Calculations on trigonal Ti5Ir3Ga2 (P3m1) with PET-OMat-S (machine-learned potential) yield a compression modulus of 144 GPa.
With PET-OMat-S (machine-learned potential), we obtain for tetragonal SrMg2Cu2 (I4/mmm) a volume of 22.3 Å³ per atom.
Calculations on tetragonal Fe3Zn (I4/mmm) with vdW-DF-cx yield a volume of 11.6 Å³ per atom.
Calculations on monoclinic Co5AuAgIn5 (Cm) with DFT-PBEsol yield a calculated density of 9.403 g/cm3, an average nearest-neighbor distance ⟨dNN⟩ of 2.561 Å, a lattice parameter a of 8.834 Å, a cell parameter along the b axis of 5.350 Å, a lattice constant c of 8.770 Å and a β angle of the conventional unit cell of 90.20 °.
Calculations on W2GaC (R-3m) with DFT (r2SCAN) (remark: doubtful: the cell is unstable against strain in DFT) yield an elastic stiffness constant C11 of 197.0 GPa, an elastic stiffness constant C12 of 297.3 GPa, an elastic stiffness constant C13 of 180.3 GPa, an elastic stiffness constant C33 of 413.1 GPa and an elastic stiffness constant C44 of -177.7 GPa.
With DFT (r2SCAN), we obtain for tetragonal ordered Ba0.75Sr0.25Mg (P4/mmm) a lattice parameter a of 4.370 Å, a lattice constant c of 16.97 Å, a calculated density of 3.058 g/cm3 and an average nearest-neighbor distance ⟨dNN⟩ of 3.722 Å.
With hybrid DFT (HSE06), we obtain for MnPt2Al (Cmmm) (remark: not the ground state; without LO-TO splitting) a highest-frequency Γ mode without LO–TO splitting of 283 cm^-1.
With hybrid DFT (HSE06), we obtain for monoclinic Sn2H2Cl4 (P21/c) (at 2 GPa) an electron band mass of 1.16 mₑ.
With DFT (r2SCAN), we obtain for tetragonal V3FeCo4 (I4/mmm) (at 5 GPa) (remark: doubtful) a mean density of states in a window of roughly ±0.4 eV centred on EF of 0.911 states/eV per atom and a largest local spin magnetic moment μ_spin of 2.320 μ_B.
Calculations on orthorhombic Ga2InP2As (Pmm2) with GFN1-xTB (tight binding) yield a volume of 23.7 Å³ per atom.
Calculations on NbVInC (P-3m1) with SevenNet-l3i5 (machine-learned potential) (remark: without LO-TO splitting) yield a highest-frequency Γ mode without LO–TO splitting of 598 cm^-1.
Calculations on hexagonal W2AlC (P63/mmc) with vdW-DF3-opt1 yield a mean density of states in a window of roughly ±0.2 eV centred on EF of 0.635 states/eV per atom.